{"formula": "hexagonal zirconium(II) oxide", "sg": "P-62m", "case": "zirconium-site magnesium (MgZr) (6-fold site), 1 out of 18", "xc": "PBEsol", "density of electronic states g(E) within roughly 0.4 eV on either side of the Fermi level [states/eV per atom]": 0.171}
{"formula": "V2Se3", "sg": "P-1", "case": "(001) surface, 7.8 Å film", "xc": "HSE06", "remark": "not the ground state", "magnetic moment per atom [μB per atom]": 0.8}
{"formula": "(010) Au5Hf surface", "sg": "Cmmm", "case": "18.1 Å thick film", "xc": "PBEsol", "vacuum work function [eV]": 5.1}
{"formula": "Zr2FeIn", "case": "(110) film, about 9 Å thick (on the ordered crystal's own axes), with Ga for the outermost In", "xc": "HSE06", "vacuum work function [eV]": 4.1}
{"formula": "(100) InAu2Ni surface", "sg": "I4/mmm", "case": "8.1 Å thick film", "xc": "SevenNet-l3i5 (machine-learned potential)", "surface energy per unit area [J/m²]": 0.9}
{"formula": "Ti5AlSb2", "sg": "I4/mcm", "case": "(101) surface, 4.6 Å film", "xc": "PBEsol", "density of electronic states g(E) within roughly 0.2 eV on either side of the Fermi level [states/eV per atom]": 1.453}
{"formula": "NbAg3S4", "sg": "P-43m", "case": "silver-site cadmium (CdAg), 1 out of 12", "xc": "LDA", "remark": "doubtful", "total spin moment ms of the cell [μ_B]": 0.001, "largest atomic spin magnetic moment [μ_B]": 0.000}
{"formula": "CaAuAl2", "sg": "Cmcm", "case": "Pb substituting for Al, 1 in 16", "xc": "HSE06", "density of electronic states g(E) within roughly 0.4 eV on either side of the Fermi level [states/eV per atom]": 0.247}